First-principles data

crystal, case, theory, remark, result
cyclo-CH(SiI)CHCHCHCH_ads at the Co/Si-terminated CoSi2(110) surface, -, rev-vdW-DF2, -, minimum adsorbate–surface Si–Co distance 2.22 Å; shortest Si_ads–Si_surf distance 2.36 Å; minimum adsorbate–surface C–Si distance 1.98 Å; minimum adsorbate–surface C–Co distance 2.10 Å; adsorbate I–Si bond length 2.49 Å; adsorbate Si–C bond length 1.90 Å
SiH2Cl2 on iPr-amd-precovered Co/Si-terminated CoSi(100) (1.3 iPr-amd/nm²), "1.56 nm² cell, iPr-amd: N,N'-diisopropylacetamidinate", rev-vdW-DF2, it may split as it lands, minimum adsorbate–surface Si–Co distance 2.18 Å; minimum adsorbate–surface H–Co distance 1.53 Å; minimum adsorbate–surface Cl–Co distance 2.35 Å; length of the longest Cl-Si bond within the adsorbed species 2.29 Å; length of the longest Si-H bond within the adsorbed species 1.86 Å